First-principles data

Formula, Space group, Case, Theory, Remark, Result
BaMgSn2O6, P4/mmm, -, PBEsol, doubtful, hole mass (harmonic mean over directions) 1.518 m_e
HfZrSr2O6, No. 25, -, PBE, doubtful, hole mass (harmonic mean over directions) 1.536 m_e
LiInO2, P-6m2, -, LDA, doubtful: the gap is so narrow that the bands may be inverted, hole mass (harmonic mean over directions) 1.492 m_e
Al3InP2As2, No. 6, +1.6% equibiaxial strain in (001), PBE, -, "hole mass (harmonic mean over directions) 0.206 m_e; energy relative to the unstrained cell 5.436 meV/atom; mean in-plane stress, positive in tension 2.284 GPa"
ZnCdS2, No. 156, +0.5% equibiaxial strain in (0001), LDA, -, "hole mass (harmonic mean over directions) 0.390 m_e; energy relative to the unstrained cell 0.309 meV/atom; mean in-plane stress, positive in tension 0.617 GPa"
LiBiO3, R-3c, -, PBE, doubtful, hole mass (harmonic mean over directions) 3.060 m_e
SrSi6N8, No. 44, -, GLLB-SC, doubtful, hole mass (harmonic mean over directions) 2.020 m_e
AlScIn2O6, No. 8, "ε_[100] = -1%, uniaxial", LDA, doubtful, hole mass (harmonic mean over directions) 2.843 m_e
PbZrO3, Amm2, -, PBE, -, hole mass (harmonic mean over directions) 0.625 m_e
BiLi6KO6, No. 166, "ε_[1-100] = +1%, uniaxial", PBEsol, -, hole mass (harmonic mean over directions) 1.702 m_e
Sn3PbBa2O9, No. 123, "uniaxial [100] strain of +3%, laterally clamped", PBEsol, doubtful, hole mass (harmonic mean over directions) 1.091 m_e
Zn2Mg2SeTe3, No. 6, +1% equibiaxial strain in (001), PBEsol, -, "hole mass (harmonic mean over directions) 0.286 m_e; energy relative to the unstrained cell 1.298 meV/atom; mean in-plane stress, positive in tension 0.759 GPa"